Within DFT-r2SCAN, LaZnSn (P63/mmc) is found to have a unit cell dimension a of 4.582 Å and a c of 17.363 Å.

gaseous IrMe(CO)2 (name: dicarbonyl(methyl)iridium) was studied in ωB97M-V//ωB97X-D3(BJ), where its positive-ion energy change on relaxing from the neutral's geometry equals -0.70 eV and its energy of the relaxed anion relative to the anion at the neutral geometry equals -0.28 eV.

regular Hf–O bond near the interface between amorphous In<sub>2</sub>O<sub>3</sub> and amorphous HfO<sub>2</sub> on top of it (2.0 Å into the amorphous HfO2 from interface 1, total charge 0, reaction: Hf-O + H2 → Hf-H + H-O) was studied in DFT-r2SCAN (remark: one path at one site in one model; an end point may not be fully relaxed; the path dips below its end; the products have a lower arrangement; not checked against measurements), where its final-state energy relative to the isolated neutral site and gas-phase H<sub>2</sub> equals 1.41 eV.

Within DD-RSH-CAM, the point defect P<sub>O</sub> in trigonal YOF is found to have a d<sub>min</sub>(P–Y), q = -1 of 2.50 Å and an off-centre displacement of the P atom at charge -1 of 0.39 Å.

Within RPBE//r²SCAN+rVV10, the etch reaction Ru(s) + 2 HCl(g) + PMe3(g) → RuCl2(PMe3)(g) + H2(g) of Ru bulk (P63/mmc) (remark: only r2SCAN+rVV10 has a lab check's verdict; another spin state is close in energy) is found to have an energy change of the overall reaction per etched atom of 0.92 eV.

r-TiO<sub>2</sub> (rutile phase) ((100) film strained 25% of the way to the lattice of MoO2, space group Pnnm, the ideal rutile cell's axes) was studied in DFT (LDA) (remark: not checked against measurements; undoped rutile TiO2 comes out much too soft), where its polarization P from ionic displacements and formal charges equals 0.0 μC/cm².

the surface reaction CH2C(C)N(a) → CH2CC(a) + N(a) on the Si termination of hexagonal MoSi2(10-11) was studied in rev-vdW-DF2 (remark: this method missed its lab check), where its activation energy from the adsorbed reactant equals 1.50 eV.

an O vacancy in a stack of monoclinic ZrO2(010) between TiN(001) electrodes (2.0 Å from the electrode's outer plane at interface 1, at a site bonded to 1 Ti + 2 Zr, 9.2×10¹³ per cm²) was studied in DFT-r2SCAN (remark: one site in one model), where its number of electrons transferred from the defect to the electrode (Bader) equals 0.41 and its closest Zr···Ti contact across the vacant site equals 2.96 Å.

Within dielectric-dependent range-separated hybrid r²SCAN, adjacent S vacancies in the same plane of free-standing monolayer 1T-PtS<sub>2</sub> (remark: a charge is only barely stable) is found to have a stable charge state at midgap Fermi level of 0.00 e, a highest stable charge state of 2 e and a most negative stable charge state of -1 e.

Si on N's site in ScAl7N8 (Cm) (an ordered alloy, on the 2a site with 4 Al neighbours at a mean 1.94 Å) was studied in DD-RSH-CAM, where its d<sub>min</sub>(Si–N), q = +7 equals 1.66 Å, its off-centre displacement of the Si atom at charge +7 equals 2.41 Å, its d<sub>min</sub>(Si–N), q = +5 equals 1.76 Å, its off-centre displacement of the Si atom at charge +5 equals 1.54 Å, its d<sub>min</sub>(Si–Al), q = +1 equals 2.34 Å and its off-centre displacement of the Si atom at charge +1 equals 0.18 Å.

The point defect F<sub>N</sub> in cubic BN (charge-neutral) was studied in DFT-PBEsol (remark: from a small supercell, whose images affect the defect strongly), where its d(F–B) to the closest B atom equals 1.61 Å and its 2nd to 4th shortest F–B interatomic distance equals 1.90 Å.

Within PBEsol ΔSCF on r²SCAN+rVV10 geometries, a C atom (in C2H7HfO3; bonded to 3 H and O; one of 2 alike) of the adsorbed product of the step O-Hf(OMe)3* + H2O → O-Hf(OH)(OMe)2* + MeOH (earlier: Hf(OMe)4 monomer binds at O-H and loses OMe as MeOH) on α-cristobalite SiO<sub>2</sub> (101) with silanol number α<sub>OH</sub> = 4.9 nm⁻² (single silanols) (coverage = 0.61/nm2) (remark: not checked against measurements; the product may have lower forms) is found to have a C 1s core-electron binding energy shift (ΔCEBE) from C bonded to 3 H and O in an isolated Hf(OMe)4 molecule of -0.10 eV.

Within HSE06 on r²SCAN geometries, an O atom (bonded to 2 Ga and 1 Zn at 1.80 to 1.92 Å) in amorphous InGaZnO4 (defect-free, quenched sample 1) (remark: such values missed their lab check; a learned potential made the glass) is found to have a C_Q(¹⁷O) of 3.88 MHz.

Within r²SCAN + T-matrix and Boltzmann transport, the point defect Cd<sub>C</sub> in cubic diamond (C) (-2 charge state, excluding phonon scattering by free carriers) (remark: this method missed its lab check on dopants that give free carriers) is found to have a defect concentration for a 10% reduction in lattice thermal conductivity at room temperature of 1.2e+18 per cm³ and a defect concentration for a 50% reduction in lattice thermal conductivity at room temperature of 1.7e+19 per cm³.

Within rev-vdW-DF2, substrate-free 1L 2H-WS<sub>2</sub> containing an intralayer B interstitial (remark: the same atoms are lower as another defect; not checked against measurements) is found to have a binding energy of the free neutral atom to the sheet (positive if bound) of 2.05 eV.

Within r²SCAN+rVV10, the reaction Si-H + HF → Si-F + H2 of one molecule with one Si-H bond in hydrogenated a-SiCN containing 21 atom % H (Si<sub>46</sub>N<sub>32</sub>C<sub>26</sub>H<sub>28</sub> supercell) (at one 1.49 Å bond picked for a low transition state, with the attacked Si bonded to 1 H, 1 N and 2 C, and the leaving H to 1 Si, in the product) (remark: the glass is a bond-switching model; other bonds change too) is found to have a separation between the Si under attack and the incoming molecule's F of 1.70 Å.

ZrO<sub>2</sub>:Zn (3.12 cat%) in the monoclinic P21/c phase with compensating V_O on 1.56% of sites (epitaxial constraint: polar phase (001), biaxial strain -2%, orientation of lowest energy for this phase, 1 SQS, Zr<sub>31</sub>ZnO<sub>63</sub>) was studied in DFT-PBEsol (remark: not checked against measurements), where its average clamped static dielectric constant equals 19.5, its static permittivity normal to the film at fixed strain, with its long axis along the film's normal and its twofold axis in the film's plane equals 16.6, its average ion-clamped dielectric constant ε<sub>∞</sub> equals 5.29, its smallest principal static relative permittivity, strain-clamped equals 16.4, its ε<sub>2</sub>^S (static, ε<sub>1</sub>^S ≤ ε<sub>2</sub>^S ≤ ε<sub>3</sub>^S, principal values) equals 20.5 and its maximum principal static dielectric constant, strain-clamped equals 21.6.

Within LDA on r²SCAN+rVV10 geometries, a vacuum-separated HfO<sub>2</sub> (001) slab containing 8 cation planes and constructed from the nonpolar orthorhombic structure (space group Pbcn) (orientation given in the axes of a 4.9 × 5.7 × 5.2 Å cell, both faces clean) (remark: not checked against measurements) is found to have a surface energy σ (mean of both faces) of 1.87 J/m2, an excess energy over the monoclinic bulk crystal (space group P21/c) of 593.5 meV per cation, a bulk energy difference ΔE, parent phase minus monoclinic (P21/c) phase of 184.9 meV per cation and an absolute vacuum-level difference between the two surfaces of 0.00 eV.

Within ωB97M-V//ωB97X-D3(BJ), gaseous In(allyl)Me (name: (allyl)(methyl)indium) (remark: not checked against measurements; a structure keeps a stray imaginary mode) is found to have an adiabatic electron affinity EA_ad of 1.60 eV and an anion vertical electron detachment energy (VEDE) of 2.18 eV.

Within rev-vdW-DF2 on r²SCAN+rVV10 geometries, one gold atom on an unsupported 1T-ZrS<sub>2</sub> monolayer with two sulfur vacancies, one on each side, at the closest possible distance (remark: not checked against measurements; the empty opening is metastable; leaving the opening costs more) is found to have a through-plane migration barrier across the sheet from the landing site of 1.24 eV.

Within ωB97M-V//ωB97X-D3(BJ), the gas-phase dissociative ionization e⁻ + ZnMe(CH2SiMe3) → ZnMe⁺ + CH2SiMe3 + 2 e⁻ (remark: not checked against measurements) is found to have a thermochemical threshold at 0 K of 10.46 eV.

H<sub>2</sub>O<sub>2</sub> on a Si(100)-(2×1) slab whose dimers each hold one NH<sub>2</sub> and one H, with all NH<sub>2</sub> on the same side of the row (coverage 0.85 per nm², reacted: split into OH2 (unbound) and O (on Si), 1 O-O and 1 O-H bonds opened and 1 O-H bond formed) was studied in RPBE-D3//r²SCAN+rVV10 (remark: not checked against measurements; other products may be lower), where its reactive adsorption energy from the gas (negative if exothermic) equals -5.44 eV.

An unsupported (100) film with a thickness of 1.24 nm, made of cubic CoSi<sub>2</sub> (Fm-3m) (9 atomic layers, Si-terminated on both sides, ordered Cl adlayer of 7.1 atoms/nm² on the top surface, T = 300 K, transport along [001]) was studied in RPBE on rescaled r²SCAN geometries (remark: not checked against measurements), where its ballistic conductance per width G/W at -0.2 eV relative to the Fermi level equals 12.7 G₀/nm, its ballistic conductance per width G/W at -0.1 eV relative to the Fermi level equals 12.4 G₀/nm, its ballistic conductance per width G/W at +0.1 eV relative to the Fermi level equals 11.7 G₀/nm and its ballistic conductance per width G/W at +0.2 eV relative to the Fermi level equals 10.7 G₀/nm.

a neutral Rb atom interacting with a neutral Ir atom in vacuum (lowest-energy state found, ratio of the interatomic potential to the unscreened nuclear repulsion) was studied in scalar-relativistic r²SCAN (remark: not checked against measurements), where its Coulomb screening factor for atoms 0.8 Å apart equals 0.0119, its Coulomb screening factor for atoms 0.9 Å apart equals 0.00815 and its Coulomb screening factor for atoms 1 Å apart equals 0.00557.

The point defect Sc<sub>i</sub> in cubic Al<sub>2</sub>Sc (Fd-3m) (displacing one Al atom from its lattice site) was studied in RPBE + defect scattering theory (remark: not checked against measurements; less reliable, as a host atom has left its site), where its specific residual resistivity (dilute limit) equals 47.6 μΩ cm per at.%.

The O<sub>i</sub>–O<sub>i</sub> center in monoclinic ZrO<sub>2</sub> (charge +1, spin 1/2, about C1 symmetry, nucleus: Zr with 8 O at 2.10 to 2.28 Å, 2.22 Å from the atom with the most spin) was studied in r²SCAN on HSE06 geometries (remark: the isotropic part is numerically unsure by about 3 MHz; the isotropic part lacks core polarization; in a test radical the isotropic part was over 25% off the all-electron value), where its a<sub>iso</sub>(⁹¹Zr) equals 7.55 MHz.

Within r²SCAN+rVV10, BCl<sub>3</sub> adsorbed on the hydroxylated α-Al<sub>2</sub>O<sub>3</sub> (0001) surface (15.3 bridging OH nm⁻²) (not dissociated, surface concentration 0.73E14 cm-2) (remark: a bond of the surface opens) is found to have a surface deformation energy of 1.37 eV, an adsorbate strain energy (distortion/interaction analysis) of 2.09 eV, an interaction energy of adsorbate and substrate frozen in their adsorbed geometries of -4.95 eV, a nonlocal dispersion component of E<sub>ads</sub> of -0.35 eV, a ΔZPE of adsorption of 0.03 eV and a highest adsorbate harmonic frequency of 945 cm^-1.

interstitial H in amorphous In-Sn-Zn-O with an In:Sn:Zn atomic ratio of 3:1:2 (number of atoms: 145, sample index: 1, Fermi level: CBM, reference: ½H<sub>2</sub>) was studied in DFT-r2SCAN (remark: a learned potential made the glass; not checked against measurements; the trap may ionise in a larger cell; includes a lasting rearrangement of the glass), where its most-stable-site formation energy (charge -1, OH plus two adjacent trapped electrons) equals 0.10 eV.

Within ωB97M-V//ωB97X-D3(BJ), Si(SH)<sub>4</sub>⁺ → SH⁺ + Si(SH)<sub>3</sub> (gas phase) (remark: not checked against measurements) is found to have an energy change on dissociation at 0 K of 5.06 eV.

vacancy-compensated Gd-doped Pca2₁ Hf<sub>0.5</sub>Zr<sub>0.5</sub>O<sub>2</sub>, Gd on 6.25% of cation sites and vacancies on 1.56% of O sites (epitaxial constraint: polar phase (111), biaxial strain +2%, orientation of lowest energy for this phase, 1 SQS, Hf<sub>15</sub>Zr<sub>15</sub>Gd<sub>2</sub>O<sub>63</sub>) was studied in DFT-r2SCAN (remark: not checked against measurements), where its shortest lattice parameter of the pseudocubic cell equals 5.116 Å, its b<sub>pc</sub> (a<sub>pc</sub> ≤ b<sub>pc</sub> ≤ c<sub>pc</sub>) equals 5.141 Å and its largest pseudocubic lattice parameter equals 5.326 Å.

Within optB88-vdW//r²SCAN+rVV10, the reaction O-H* + MoCl5 → O-MoCl4* + HCl on β-Si3N4(0001) with 6.0 OH and 6.0 NH per nm² (1.50 nm² cell) (remark: r2SCAN+rVV10 missed its lab check on barriers; a higher saddle may lie on the way; the slab has a lower form) is found to have an apparent activation energy relative to the separated reactants of -0.02 eV.

Within transition-state theory on PBEsol, an isolated Ru adatom on 2 ML of pseudomorphic Ni on Cu(111) (remark: not checked against measurements; the added element's arrangement is assumed) is found to have a hopping rate per path in the easiest direction at 25 °C of 2.9e+10 s⁻¹ and a hopping rate per path in the easiest direction at 100 °C of 7.2e+10 s⁻¹.